Q: What does r²SCANh give for Pb2Nb2O3(SeO3)4 [C2/c]?
A: The formation energy per atom is -1.57 eV atom⁻¹.

Task: estimate the r²SCAN0 result for CuSiO$_3$·H$_2$O dioptase.
Answer: a 14.524 Å and c lattice constant 7.715 Å
In experiments on CuSiO3·H2O (R-3), a = 14.61, c = 7.8 Å (dioptase (phenacite type), 298 K, X-ray diffraction).